Task: estimate the r2SCAN result for BiNi$_2$InO$_6$ (space group #146).
Answer: largest atomic moment 1.59 μB, magnetisation 0.00 T, size of the spin polarisation at Fermi level 17 % and lead of parallel spins over the best other order -69 meV per magnetic atom

Q: What does r2SCAN give for calcium ruthenium trioxide (space group #62)?
A: The shear modulus is 83 GPa and the Young's modulus is 218 GPa.